Task: estimate the PBE result for MnFeNi2 (Pmmm) (remark: doubtful: it includes the strain energy of another functional's geometry).
Answer: enthalpy of formation 0.0 eV per atom